First-principles data

At the SevenNet-l3i5 (machine-learned potential) level, neutral interstitial germanium (Geᵢ) in ordered Cd₂Sn₂.₅Ge₀.₅O₈ [P1̄] (26-atom cell, from the pure elements) shows an E_f of 0.65 eV. According to DFT-r2SCAN, a neutral nickel-on-arsenic antisite (Ni_{As}) in Rb₂NiAs₂ [Cmcm] (30-atom cell, from the pure elements) has an E_f of 3.51 eV.